the reaction Al(Me-amd)(CH3)2* → Al(CH3)2* + Me-amd* on Ru(10-11) (Me-amd: N,N'-dimethylacetamidinate) was studied in harmonic transition-state theory on RPBE//rev-vdW-DF2, where its log10 of the rate constant of the forward reaction in s⁻¹ at 200 °C equals 9.4, its log10 of the rate constant of the forward reaction in s⁻¹ at 300 °C equals 10.1, its log10 of the rate constant of the forward reaction in s⁻¹ at 400 °C equals 10.5, its log10 of the reverse rate constant in s⁻¹ at 300 °C, per site at unit coverages equals 3.2 and its log₁₀ of the surface reaction probability per collision from the gas phase at 300 °C equals -8.7. Within harmonic transition-state theory on RPBE//rev-vdW-DF2, the reaction ZnF* → Zn* + F* on Mo(110) (remark: the saddle is mainly another motion than the bond's breaking) is found to have a log10 of the rate constant of the forward reaction in s⁻¹ at 200 °C of 11.9, a log10 of the rate constant of the forward reaction in s⁻¹ at 300 °C of 12.0, a log10 of the rate constant of the forward reaction in s⁻¹ at 400 °C of 12.0 and a log10 of the reverse rate constant in s⁻¹ at 300 °C, per site at unit coverages of 10.0.